DFT results

OH-terminated amorphous SiO$_{2}$ (4.1 OH nm⁻²), inhibitor layer of isopropanol (bound by iPrOH → C3H7O* + H*, opening a bond of the surface), in-plane cell area 1.45 nm² by HSE06-D3(BJ)//r2SCAN+rVV10 (remark: r2SCAN+rVV10 missed its lab check on layers' densities and losses; one more molecule would fit; one patch of a glass that a learned potential made; sensitive to the site; the slab has a lower form; this layer may not form) -> reaction energy per added molecule from 0.7 to 1.4 per nm² -1.17 eV, reaction energy per added molecule from 1.4 to 2.1 per nm² -0.45 eV